First-principles data

Q: What does PET-OMat-S+D3(BJ) (machine-learned potential) give for tetragonal Ag2BaGeS4 (I-42m, #121) (+3% biaxial strain in the (001) plane, other dimensions held)?
A: The strain energy per atom is 17.39 meV atom⁻¹ and the direction-averaged in-plane stress σ_ip (positive for tension) is 3.687 GPa.

Q: What does DFT (PBEsol) give for orthorhombic TaCu2TlS4 (Ama2, #40) (+2.4% biaxial strain in the (001) plane)?
A: The strain energy per atom is 2.092 meV atom⁻¹ and the direction-averaged in-plane stress σ_ip (positive for tension) is 0.683 GPa.

Q: What does PET-OMat-S (machine-learned potential) give for monoclinic HfSiO4 (P2, #3) (+3% shear strain between [001] and [010])?
A: The strain energy per atom is 0.866 meV atom⁻¹ and the shearing stress is 0.540 GPa.

Task: estimate the MACE-MPA-0 (machine-learned potential) result for trigonal SnCdCu2O4 (P312, #149) (+2% biaxial strain in the (10-10) plane).
Answer: strain energy per atom 7.154 meV atom⁻¹ and direction-averaged in-plane stress σ_ip (positive for tension) 3.882 GPa

Task: estimate the DFT (PBEsol) result for rhombohedral ordered Sc0.6Al0.4N (R-3m, #166) (-1.2% biaxial strain in the (0001) plane).
Answer: strain energy per atom 5.279 meV atom⁻¹ and direction-averaged in-plane stress σ_ip (positive for tension) -6.931 GPa

Q: What does SevenNet-0+D3(BJ) (machine-learned potential) give for rhombohedral Sc3YO6 (R3, #146) (+0.8% uniaxial strain along [0001])?
A: The strain energy per atom is 0.381 meV atom⁻¹ and the tension-positive uniaxial stress is 1.164 GPa.

Task: estimate the PET-MAD-S 1.6 (machine-learned potential) result for tetragonal Ga2InAlSb4 (P-4m2, #115) (-1.5% biaxial strain in the (100) plane, other dimensions held).
Answer: strain energy per atom 5.060 meV atom⁻¹ and direction-averaged in-plane stress σ_ip (positive for tension) -1.821 GPa

Task: estimate the SevenNet-l3i5+D3(BJ) (machine-learned potential) result for trigonal ordered Hf0.8Zr0.2Se2 (P-3m1, #164) (-0.8% biaxial strain in the (0001) plane).
Answer: strain energy per atom 1.167 meV atom⁻¹ and direction-averaged in-plane stress σ_ip (positive for tension) -0.967 GPa

Q: What does PET-MAD-S 1.6 (machine-learned potential) give for orthorhombic ordered Hf0.5Ti0.5Si2 (Amm2, #38) (-0.5% uniaxial strain along [001])?
A: The strain energy per atom is 0.198 meV atom⁻¹ and the tension-positive uniaxial stress is -0.854 GPa.

Q: What does PET-OMat-S+D3(BJ) (machine-learned potential) give for a sheet of AsSbSTe2 (+3.2% biaxial strain in its plane)?
A: The strain energy per atom is 12.45 meV atom⁻¹ and the mean in-plane 2D stress (positive = tensile) is 2.179 N/m.

Task: estimate the rigid-ion Morse (force field) result for tetragonal Ti4Ca2SrBaO12 (I4/mmm, #139) (+3% biaxial strain in the (001) plane, other dimensions held).
Answer: strain energy per atom 23.43 meV atom⁻¹ and direction-averaged in-plane stress σ_ip (positive for tension) 9.653 GPa

Q: What does PET-MAD-S 1.6 (machine-learned potential) give for orthorhombic VMoC2 (Pmma, #51) (+1.5% biaxial strain in the (010) plane, other dimensions held)?
A: The strain energy per atom is 9.906 meV atom⁻¹ and the direction-averaged in-plane stress σ_ip (positive for tension) is 10.38 GPa.

Q: What does PET-OMat-S (machine-learned potential) give for trigonal AlNbTiC (P-3m1, #164) (-4.5% uniaxial strain along [0001], other dimensions held)?
A: The strain energy per atom is 27.04 meV atom⁻¹ and the tension-positive uniaxial stress is -13.72 GPa.

Q: What does DFT-LDA give for trigonal ordered In0.5Ga0.5N (P3m1, #156) (-1.5% biaxial strain in the (0001) plane)?
A: The strain energy per atom is 6.190 meV atom⁻¹ and the direction-averaged in-plane stress σ_ip (positive for tension) is -5.050 GPa.

Q: What does MACE-MPA-0 (machine-learned potential) give for trigonal ordered Si0.5Sn0.5 (P3m1, #156) (+3% biaxial strain in the (0001) plane, other dimensions held)?
A: The strain energy per atom is 18.18 meV atom⁻¹ and the direction-averaged in-plane stress σ_ip (positive for tension) is 3.279 GPa.

Task: estimate the GFN1-xTB (tight binding) result for W2MoS3Se3 (Cm) (+1.5% biaxial strain in the (001) plane, other dimensions held).
Answer: strain energy per atom 5.099 meV atom⁻¹ and direction-averaged in-plane stress σ_ip (positive for tension) 2.933 GPa